Computed values

Formula & System & Functional & Remark & Result \\
\hline
amorphous oxide with a metal composition of In:Ga:Zn = 1:4:1 & O atom (bonded to 1 In, 2 Ga and 1 Zn; 3.94 Å from the defect) at interstitial H (charge -1; as a hydroxyl; nearest metals Ga at 2.3 Å, Ga at 2.5 Å, Ga at 2.5 Å, Ga at 2.6 Å and Ga at 2.7 Å) & r2SCAN & such values missed their lab check; a learned potential made the glass; it may ionize in a larger cell; metals trap two of the electrons, and in HSE06 such forms are almost never as stable as charge +1 & C_Q(¹⁷O) -4.87 MHz; electric field gradient asymmetry parameter 0.78 \\
amorphous oxide of In and Zn in the atomic ratio 1:5 & O atom (bonded to 4 Zn; 3.14 Å from the defect) at an O vacancy (charge 0; the missing O was bonded to 2 In and 2 Zn; nearest metals Zn at 1.7 Å, In at 1.9 Å, In at 2.3 Å, Zn at 2.3 Å and Zn at 2.9 Å) & r2SCAN & such values missed their lab check; a learned potential made the glass; it may ionize in a larger cell & C_Q(¹⁷O) 4.11 MHz; electric field gradient asymmetry parameter 0.85 \\
amorphous oxide of In and Ga in the atomic ratio 1:2 & O atom (bonded to 4 In; 3.81 Å from the defect) at interstitial H (charge -1; as a hydroxyl; nearest metals Ga at 2.3 Å, In at 2.5 Å, In at 2.5 Å, In at 2.8 Å and Ga at 3.1 Å) & HSE06 on r2SCAN geometries & such values missed their lab check; a learned potential made the glass; metals trap two of the electrons, and in HSE06 such forms are almost never as stable as charge +1; includes a lasting rearrangement of the glass & C_Q(¹⁷O) -2.95 MHz \\
amorphous oxide of In and Zn in the atomic ratio 1:2 & O atom (neighbours Zn at 1.87 Å (which has 4 O), Zn at 2.05 Å (4 O), In at 2.12 Å (6 O), In at 2.13 Å (6 O); 3.88 Å from the defect) at an O vacancy holding one H (charge +1; as H on metal; the missing O was bonded to 5 Zn; nearest metals Zn at 1.9 Å, Zn at 2.0 Å, Zn at 2.1 Å, Zn at 2.4 Å and Zn at 2.5 Å) & r2SCAN & such values missed their lab check; a learned potential made the glass & C_Q(¹⁷O) -1.27 MHz; electric field gradient asymmetry parameter 0.59 \\
amorphous oxide with a metal composition of In:Ga:Zn = 3:2:1 & O atom (bonded to 2 In and 1 Ga; 2.31 Å from the defect) at interstitial H (charge -1; as a hydroxyl; nearest metals Ga at 2.6 Å, Ga at 2.6 Å, In at 2.6 Å, Ga at 2.6 Å and In at 2.7 Å) & r2SCAN & such values missed their lab check; a learned potential made the glass; it may ionize in a larger cell; metals trap two of the electrons, and in HSE06 such forms are almost never as stable as charge +1 & C_Q(¹⁷O) 4.92 MHz; electric field gradient asymmetry parameter 0.78 \\
amorphous oxide with a metal composition of In:Ga:Zn = 3:1:2 & O atom (bonded to 2 In and 2 Zn; 3.23 Å from the defect) at interstitial H (charge +1; as a hydroxyl; nearest metals In at 2.4 Å, In at 2.4 Å, Ga at 2.4 Å, Zn at 2.6 Å and Zn at 3.2 Å) & r2SCAN & such values missed their lab check; a learned potential made the glass & C_Q(¹⁷O) -2.21 MHz; electric field gradient asymmetry parameter 0.52 \\
amorphous Ga-Zn oxide (Ga:Zn = 1:1) & O atom (bonded to 1 Ga and 2 Zn; 2.80 Å from the defect) at an O vacancy holding two H (charge +2; as one H on metal and a hydroxyl; the missing O was bonded to 2 Ga and 1 Zn; nearest metals Ga at 1.8 Å, Zn at 2.2 Å, Ga at 2.9 Å, Zn at 3.1 Å and Ga at 3.2 Å) & r2SCAN & such values missed their lab check; a learned potential made the glass & C_Q(¹⁷O) 4.72 MHz; electric field gradient asymmetry parameter 0.69 \\
amorphous oxide with a metal composition of In:Ga:Zn = 2:1:3 & O atom (bonded to 1 In, 1 Ga and 2 Zn; to 1 In, 1 Ga and 1 Zn without the defect; 2.73 Å from the defect) at interstitial H (charge -1; as H on metal; nearest metals Ga at 1.6 Å, Zn at 1.9 Å, Zn at 3.1 Å, In at 3.2 Å and In at 3.3 Å) & HSE06 on r2SCAN geometries & such values missed their lab check; a learned potential made the glass; usually not the lowest form at this charge; includes a lasting rearrangement of the glass & C_Q(¹⁷O) -2.60 MHz \\
amorphous In-Ga oxide (In:Ga = 1:5) & O atom (bonded to 3 Ga at 1.88 to 1.96 Å), defect-free, quenched sample 8 & r2SCAN with semicore states & such values missed their lab check; a learned potential made the glass & C_Q(¹⁷O) 4.84 MHz \\
amorphous oxide with a metal composition of In:Ga:Zn = 2:3:1 & O atom (bonded to 1 In and 2 Ga; 2.99 Å from the defect) at an O vacancy (charge 0; the missing O was bonded to 1 In and 2 Ga; nearest metals Ga at 1.5 Å, In at 1.9 Å, Ga at 2.4 Å, Ga at 3.3 Å and Ga at 3.7 Å) & r2SCAN & such values missed their lab check; a learned potential made the glass & C_Q(¹⁷O) 2.83 MHz; electric field gradient asymmetry parameter 0.64 \\
amorphous oxide of In and Zn in the atomic ratio 2:1 & O atom (bonded to 3 In and 1 Zn at 1.97 to 2.25 Å), melt-quench model no. 6, without defects & LAK on r2SCAN geometries & such values missed their lab check; a learned potential made the glass & C_Q(¹⁷O) 2.07 MHz \\
amorphous oxide with a metal composition of In:Ga:Zn = 5:1:6 & O atom (bonded to 1 In, 1 Ga and 2 Zn; 2.96 Å from the defect) at interstitial H (charge -1; as H on metal; nearest metals In at 1.8 Å, Ga at 2.2 Å, Zn at 2.6 Å, Zn at 2.7 Å and Ga at 2.9 Å) & LAK on r2SCAN geometries & such values missed their lab check; a learned potential made the glass; usually not the lowest form at this charge & C_Q(¹⁷O) 1.89 MHz \\
amorphous oxide of In and Zn in the atomic ratio 5:1 & O atom (bonded to 4 In; 3.61 Å from the defect) at interstitial H (charge +1; as a hydroxyl; nearest metals In at 2.6 Å, In at 2.7 Å, In at 2.8 Å, In at 2.9 Å and In at 3.1 Å) & HSE06 on r2SCAN geometries & such values missed their lab check; a learned potential made the glass & C_Q(¹⁷O) -2.35 MHz \\
amorphous In-Ga-Zn oxide (In:Ga:Zn = 10:1:1) & O atom (bonded to 4 In; 2.52 Å from the defect) at interstitial H (charge -1; as H on metal; nearest metals In at 1.8 Å, Ga at 2.3 Å, In at 2.9 Å, In at 2.9 Å and In at 3.7 Å) & r2SCAN & such values missed their lab check; a learned potential made the glass; usually not the lowest form at this charge; the sign means little, as η is near 1 & C_Q(¹⁷O) -3.53 MHz; electric field gradient asymmetry parameter 0.96 \\
amorphous oxide of In and Ga in the atomic ratio 2:1 & O atom (bonded to 2 In and 2 Ga; 2.81 Å from the defect) at an O vacancy holding one H (charge -1; as H on metal; the missing O was bonded to 2 In and 2 Ga; nearest metals In at 1.6 Å, In at 2.0 Å, Ga at 2.2 Å, Ga at 3.0 Å and Ga at 3.3 Å) & r2SCAN & such values missed their lab check; a learned potential made the glass; it may ionize in a larger cell; metals trap two of the electrons, and in HSE06 such forms are almost never as stable as charge +1; includes a lasting rearrangement of the glass & C_Q(¹⁷O) 2.07 MHz; electric field gradient asymmetry parameter 0.83 \\
amorphous In-Ga-Zn oxide (In:Ga:Zn = 1:2:1) & O atom (bonded to 2 Ga and 1 Zn; 2.88 Å from the defect) at an O vacancy (charge 0; the missing O was bonded to 1 In and 2 Ga; nearest metals Ga at 1.6 Å, Ga at 1.6 Å, In at 2.9 Å, Ga at 3.1 Å and Zn at 3.1 Å) & HSE06 on r2SCAN geometries & such values missed their lab check; a learned potential made the glass & C_Q(¹⁷O) -5.09 MHz \\